Simulation summary

According to GGA-PBE, a (100)-oriented TiNbO4 surface (Cmmm, no. 65) (13.2 Å film) has a near-Fermi-level density of states (DOS, window half-width ≈ 0.2 eV) of 0.457 states/eV per atom. According to GGA-PBE, the (11-20) surface of Co3ZnSi5 (P3m1) (3.8 Å film) has a near-Fermi-level density of states (DOS, window half-width ≈ 0.2 eV) of 0.703 states/eV per atom. According to WC, a (001)-oriented B20 manganese monosilicide surface (6.7 Å film) has a near-Fermi-level density of states (DOS, window half-width ≈ 0.2 eV) of 0.594 states/eV per atom, a spin polarisation of the electronic states near the Fermi level of -37.40 % and a maximum local spin moment of 2.625 μB. At the GGA-PBE level, a (11-20)-oriented delafossite PdCoO2 surface (5.7 Å film) shows a near-Fermi-level density of states (DOS, window half-width ≈ 0.2 eV) of 0.706 states/eV per atom. At the GGA-PBEsol level, a (11-20)-oriented Si2CGe surface (P3m1, no. 156) (5.2 Å film) shows a near-Fermi-level density of states (DOS, window half-width ≈ 0.2 eV) of 0.503 states/eV per atom. At the GGA-PBE level, a (110) thin film of copper (about 10 Å thick, with Rh for the outermost Cu) shows a near-Fermi-level density of states (DOS, window half-width ≈ 0.2 eV) of 0.870 states/eV per atom. According to r²SCAN, ordered Ga0.25Al0.75 (P2_1/m, no. 11) has a near-Fermi-level density of states (DOS, window half-width ≈ 0.2 eV) of 0.367 states/eV per atom. At the GGA-PBEsol level, a (010)-oriented zirconium digermanide surface (Cmcm, no. 63) (7.4 Å film) shows a near-Fermi-level density of states (DOS, window half-width ≈ 0.2 eV) of 0.471 states/eV per atom. According to GGA-PBE, a (110)-oriented AgCuIn6 surface (C2/m, no. 12) (7.8 Å film) has a near-Fermi-level density of states (DOS, window half-width ≈ 0.2 eV) of 0.415 states/eV per atom. According to GGA-PBEsol, the (100) surface of TiAu3 (I4/mmm) (4.3 Å film) has a near-Fermi-level density of states (DOS, window half-width ≈ 0.2 eV) of 0.930 states/eV per atom, a spin polarisation of the electronic states near the Fermi level of 31.61 % and a maximum local spin moment of 0.543 μB. According to r²SCAN, a (001) thin film of nickel monosilicide (about 14 Å thick, with Pt for the outermost Ni) has a near-Fermi-level density of states (DOS, window half-width ≈ 0.2 eV) of 0.305 states/eV per atom. According to r²SCAN, a (100)-oriented Au5CuSn6 surface (C2/m, no. 12) (6.6 Å film) (remark: doubtful) has a near-Fermi-level density of states (DOS, window half-width ≈ 0.2 eV) of 0.300 states/eV per atom. At the r²SCAN level, the (111) surface of LuGa3 (Pm-3m) (9.6 Å film) (remark: doubtful) shows a near-Fermi-level density of states (DOS, window half-width ≈ 0.2 eV) of 0.382 states/eV per atom. According to r²SCAN, a (001)-oriented Pd4Se surface (P-42_1c, no. 114) (8.5 Å film) has a near-Fermi-level density of states (DOS, window half-width ≈ 0.2 eV) of 0.662 states/eV per atom. At the r²SCAN level, a (11-20)-oriented SnSeTe surface (P3m1, no. 156) (8.3 Å film) shows a near-Fermi-level density of states (DOS, window half-width ≈ 0.2 eV) of 0.412 states/eV per atom. According to LDA, a (11-20)-oriented HfVN2 surface (P-6m2, no. 187) (3.6 Å film) has a near-Fermi-level density of states (DOS, window half-width ≈ 0.2 eV) of 0.596 states/eV per atom, a spin polarisation of the electronic states near the Fermi level of 28.55 % and a maximum local spin moment of 1.271 μB. According to GGA-PBEsol, a (110)-oriented Ni3Cd2Sn2 surface (C2/m, no. 12) (8.0 Å film) has a near-Fermi-level density of states (DOS, window half-width ≈ 0.2 eV) of 0.666 states/eV per atom. According to GGA-PBEsol, ordered Zr0.5Ti0.5Si2 (Amm2, no. 38) has a near-Fermi-level density of states (DOS, window half-width ≈ 0.2 eV) of 0.230 states/eV per atom. At the vdW-DF-cx level, body-centered cubic tungsten shows a near-Fermi-level density of states (DOS, window half-width ≈ 0.2 eV) of 0.464 states/eV per atom and a mean magnitude of the group velocity on the Fermi surface of 8.265 10⁵ m/s. According to rev-vdW-DF2, a (0001)-oriented D019 WIr3 surface (6.6 Å film) has a near-Fermi-level density of states (DOS, window half-width ≈ 0.2 eV) of 0.645 states/eV per atom. According to GGA-PBEsol, Ru3Pt (Imm2, no. 44) has a near-Fermi-level density of states (DOS, window half-width ≈ 0.2 eV) of 1.063 states/eV per atom and a mean magnitude of the group velocity on the Fermi surface of 3.943 10⁵ m/s. At the GGA-PBE level, a (100)-oriented Nb2CN surface (Imm2, no. 44) (7.5 Å film) (remark: doubtful: the average over energy may be far from the value at the Fermi level itself, and can even change the other way) shows a near-Fermi-level density of states (DOS, window half-width ≈ 0.2 eV) of 0.722 states/eV per atom. At the r²SCAN level, the (0001) surface of HfSn2 (P6222) (7.6 Å film) shows a near-Fermi-level density of states (DOS, window half-width ≈ 0.2 eV) of 0.755 states/eV per atom. According to GGA-PBEsol, a (311) thin film of rhodium (about 11 Å thick, with Pt for the outermost Rh) has a near-Fermi-level density of states (DOS, window half-width ≈ 0.2 eV) of 1.358 states/eV per atom. According to optB88-vdW, a (11-20)-oriented TaSiC2 surface (R3m, no. 160) (9.6 Å film) has a near-Fermi-level density of states (DOS, window half-width ≈ 0.2 eV) of 0.261 states/eV per atom. According to GGA-PBEsol, the (001) face of S phase (MgCuAl2) (14.2 Å film) has a near-Fermi-level density of states (DOS, window half-width ≈ 0.2 eV) of 0.357 states/eV per atom. At the r²SCAN level, a (110)-oriented CsCl-type LiAg surface (Pm-3m, no. 221) (11.1 Å film) shows a near-Fermi-level density of states (DOS, window half-width ≈ 0.2 eV) of 0.287 states/eV per atom. At the vdW-DF-cx level, a (100)-oriented Li2Sn5 surface (P4/mbm, no. 127) (15.2 Å film) shows a near-Fermi-level density of states (DOS, window half-width ≈ 0.2 eV) of 0.355 states/eV per atom. At the r²SCAN level, a (11-20)-oriented AgCu surface (R-3m, no. 166) (5.5 Å film) shows a near-Fermi-level density of states (DOS, window half-width ≈ 0.2 eV) of 0.386 states/eV per atom. At the RPBE level, a (100)-oriented epsilon-dititanium nitride surface (P4_2/mnm, no. 136) (12.4 Å film) shows a near-Fermi-level density of states (DOS, window half-width ≈ 0.2 eV) of 0.881 states/eV per atom. According to GGA-PBEsol, IrPdGe (P4/nmm) has a near-Fermi-level density of states (DOS, window half-width ≈ 0.2 eV) of 0.681 states/eV per atom. According to GGA-PBEsol, a (100)-oriented ordered W0.6Mo0.4Si2 surface (C2/m, no. 12) (8.3 Å film) has a near-Fermi-level density of states (DOS, window half-width ≈ 0.2 eV) of 0.461 states/eV per atom.